Calculated properties

rhombohedral CdZrO$_3$ [R3c], (10$\bar{1}$0) plane strained biaxially by +0.5% / DFT-PBEsol / hole mass (harmonic mean over directions) 2.242 m_e / energy relative to the unstrained cell 0.406 meV/atom / mean in-plane stress, positive in tension 1.201 GPa
monoclinic SnGeSi$_4$N$_8$ [Pm], (001) plane strained biaxially by -1% / DFT-PBE (remark: doubtful) / hole mass (harmonic mean over directions) 1.944 m_e